Calculated properties

TlCl2 [I41/a, no. 88] was studied in r2SCAN+rVV10, where its bulk modulus B equals 20 GPa.

Within DFT (r2SCAN), the (10-10) surface plane of Hf2YN3 [P63/mmc, no. 194] is found to have a work function Φ of 2.35 eV.

Within the study of doping limits (r2SCAN, against HSE06's band edges), GaCsO2 [I-42d, no. 122] is found to have a p-type doping limit above the VBM of 0.72 eV and an n-type doping limit below the conduction band minimum of 0.70 eV.

Within G0W0 from r2SCAN (with r2SCAN's spin-orbit coupling added), stannous telluride (SnTe) [Pnma, no. 62] is found to have a calculated lowest direct energy gap at the G0W0 level including spin–orbit interaction of 0.90 eV and a calculated difference between the direct and fundamental band gaps (G0W0+SOC) of 0.37 eV.

The (1 0 2) surface plane of chalcopyrite SnMgAs2 [I-42d, no. 122] was studied in DFT (r2SCAN), where its γ_surf equals 0.68 J m⁻².

LiNaTe [Pnma, no. 62] was studied in r2SCAN+rVV10, where its calculated density equals 3.62 g cm⁻³, its formation energy ΔEcp relative to the most competing phases equals -25 meV atom⁻¹ and its atomization energy per atom equals 2.92 eV atom⁻¹.

Within DFT (r2SCAN), Al11GaMg17 [Cm, no. 8] is found to have a calculated bandgap energy of 0.00 eV.

WBi4Si5O18 [Pm, no. 6] was studied in DFT (r2SCAN), where its net magnetic moment μ equals 0.00 Bohr magnetons per atom.